Computed values

[WC] (001)-oriented Cu6FePd5 surface (Immm), 11.5 Å film: density of states within about 0.2 eV of the Fermi level = 0.586 states/eV per atom, spin polarisation near the Fermi level = -43.55 %, largest spin moment on one atom = 3.216 μB
[HSE06 hybrid DFT] Co2Ni3 (I4/mmm) (remark: doubtful: the cells may be in different spin or electronic states, so their differences needn't come from the stated change): density of states within about 0.2 eV of the Fermi level = 0.396 states/eV per atom, spin polarisation near the Fermi level = -48.22 %
[HSE06 hybrid DFT] (11-20)-oriented BiN2Sc4Sn surface (P-6m2), 8.3 Å film: density of states within about 0.2 eV of the Fermi level = 0.522 states/eV per atom
[HSE03] La2NiGaSi2 (Imm2): density of states within about 0.2 eV of the Fermi level = 0.432 states/eV per atom
[HSE06 hybrid DFT] Mg2RuGa (P63/mmc), (10-10) surface, 14.9 Å film: density of states within about 0.2 eV of the Fermi level = 0.419 states/eV per atom
[DFT (PBEsol)] (001)-oriented Au5Sn4 surface (I4/m), 8.1 Å film (remark: doubtful): density of states within about 0.2 eV of the Fermi level = 0.408 states/eV per atom
[r²SCAN+SOC] AuGaMg2Sr (I4mm): density of states within about 0.2 eV of the Fermi level = 0.605 states/eV per atom
[HSE12s] Ga3Mg2Pd2, (001) slab, about 12 Å thick (on the ordered crystal's own axes), with In for the outermost Ga: density of states within about 0.2 eV of the Fermi level = 0.420 states/eV per atom